Computed values

orthorhombic VGa$_2$ [Fddd] by PBEsol -> formation energy -0.08 eV per atom
orthorhombic Ru$_2$Ni [Cmcm] by PET-OMat-S (machine-learned potential) -> volume 12.8 Å³ per atom
Y4P3Sb [Cmmm] by BLYP -> density of states within about 0.4 eV of the Fermi level 0.130 states/eV per atom
rhombohedral Y$_8$SnSb$_3$Te$_4$ [R$\bar{3}$m] by optB88-vdW (remark: doubtful: it includes the strain energy of another functional's geometry) -> formation energy -1.31 eV per atom
MoN [P63/mmc] by r2SCAN -> density of states within about 0.4 eV of the Fermi level 0.410 states/eV per atom
Sc3Pd7 [C2/m], (100) surface, 14.1 Å film by BEEF-vdW -> density of states within about 0.2 eV of the Fermi level 0.385 states/eV per atom
C15 NbCo2 [Fd-3m], Cd substituting for Nb, 1 in 8 by r2SCAN (remark: doubtful: the cells may be in different spin or electronic states, so their differences needn't come from the stated change) -> substitution energy -1.56 eV
MgScZr, (100) film, ≈8 Å thick, Mg → Li substitution at the outermost Mg sites by PBEsol -> work function 3.17 eV
cubic Nb$_3$Mo [Fm$\bar{3}$m], neutral Nb vacancy (V$_{Nb}$) (next to 8 Nb), Mo-rich limit, 32-atom supercell by PET-MAD-S 1.6 (machine-learned potential) -> formation energy 1.96 eV
monoclinic AgAlSiTe$_2$Se$_2$ [C2] by r2SCAN (remark: doubtful) -> mean electron effective mass 0.31 electron masses
SrCuGe [P63/mmc], (11-20) surface, 8.3 Å film by r2SCAN -> mean distance to the nearest neighbour 2.620 Å, distance between the film's outermost nuclei 6.320 Å, shortest distance between two atoms 2.326 Å
tetragonal ordered Hf$_{0.5}$Zr$_{0.5}$SnS$_4$ [I$\bar{4}$m2] by vdW-DF3-opt2 -> theoretical widest gap near the Fermi level 0.921 eV, theoretical gap between filled and empty levels 0.921 eV
tetragonal Ti$_5$NbSb$_2$ [P$\bar{4}$m2] by r2SCAN -> lattice constant a 5.224 Å, lattice constant c 5.210 Å, density 6.725 g/cm³, mean distance to the nearest neighbour 2.680 Å, mean distance from Nb to its 14 nearest neighbours 3.028 Å
Ir$_3$Rh, (111) film, ≈9 Å thick, Rh → Zr substitution at the outermost Rh sites by PBEsol -> theoretical band gap 0.00 eV
Ti5Ga2Sn [Fmmm], Ge substituting for Sn, 1 in 4 by PBEsol -> density of states within about 0.4 eV of the Fermi level 1.228 states/eV per atom
hexagonal YAgAl [P$\bar{6}$2m] by r2SCAN -> lattice constant a 7.224 Å, lattice constant c 4.231 Å, density 5.829 g/cm³, mean distance to the nearest neighbour 2.836 Å, shortest distance between two atoms 2.713 Å
tetragonal SrRu$_2$Ge$_2$(100) surface [I4/mmm], film thickness 4.3 Å by TASK -> work function 3.52 eV
Fr2AgGaF6 [Fm-3m], Pb substituting for Ga, 1 in 4 by r2SCAN (remark: doubtful: the moment doesn't fit the electron count, so bands are partly filled on this k-mesh) -> theoretical widest gap near the Fermi level 3.074 eV, theoretical gap between filled and empty levels 0.000 eV
hexagonal Ni$_3$AuIn$_2$ [P$\bar{6}$m2], neutral In antisite on the Ni site (In$_{Ni}$), 36 atoms/cell by r2SCAN -> mean outward shift of the defect site's first shell of neighbours 0.117 Å, largest shift of a host atom 0.268 Å
alpha-YSF [P4/nmm], (100) surface, 14.9 Å film by HSE06 -> ionization potential 6.18 eV
trigonal Pb$_2$GeBr$_6$ [P$\bar{3}$1m], sheet, number of layers: 4 by r2SCAN+rVV10 -> electron affinity 3.86 eV
tetragonal BaSrMgS$_2$I$_2$ [I4mm] by HSE06 -> volume 30.8 Å³ per atom
monoclinic Sc$_6$Te$_5$ [C2/m] by HSE06 -> density of states within about 0.4 eV of the Fermi level 0.689 states/eV per atom
Ti6Cr2C3N5 [P1], neutral C vacancy (site 1 of 3), 32-atom cell by vdW-DF2 -> density of states within about 0.4 eV of the Fermi level 0.412 states/eV per atom, spin polarisation near the Fermi level -6.98 %, net spin moment of the cell 7.215 μB, largest spin moment on one atom 2.050 μB
SnGe2Si4 [C2], P substituting for Si (site 2 of 8), 1 in 16 by r2SCAN+rVV10 -> substitution energy 0.48 eV
monoclinic SrAgO$_2$(110) surface [C2/m], film thickness 14.3 Å by r2SCAN+rVV10 -> work function 5.41 eV
cubic perovskite TlMnCl$_3$, neutral Tl vacancy (V$_{Tl}$), 30-atom cell, chemical potentials of the pure elements by r2SCAN -> formation energy 2.77 eV
ZrNbMoIr [F-43m], Sn substituting for Nb, 12.5% Sn by vdW-DF3-opt2 -> density of states within about 0.4 eV of the Fermi level 0.402 states/eV per atom
tetragonal Hf$_2$Ge [I4/mcm] by OFR2 -> density of states within about 0.2 eV of the Fermi level 0.402 states/eV per atom
Mg7InSn2 [I4/mmm] by r2SCAN -> density of states within about 0.4 eV of the Fermi level 0.216 states/eV per atom
1T-VSe$_2$ by TM -> density of states within about 0.4 eV of the Fermi level 0.703 states/eV per atom, spin polarisation near the Fermi level 54.79 %, largest spin moment on one atom 1.105 μB
hexagonal LaInAl [P$\bar{6}$m2] by PBEsol -> formation energy -0.50 eV per atom